With r2SCAN, we obtain for the (110) face of orthorhombic NbRh (space group Pmma, orthorhombic) (film 3.7 angstroms in thickness) a surface energy γ of 2.38 J/m².

Calculations on a 2D form of monoclinic Ge₃S₂I₂ (space group C2/m, monoclinic) (2 ML) with rVV10 yield a CBM depth below vacuum of 4.21 eV.

Calculations on Pd substituting for Sn in Sr2SnO4 (space group P42/ncm) (1 in 4) with HSE06 yield a ΔE_sub of 4.21 eV.

Calculations on Nb substituting for Mo (14-fold site) in Mo3Cr (space group P4/mmm) (1 in 24) with r2SCAN yield a N(E) within ~0.4 eV of E_F of 0.622 states/eV per atom.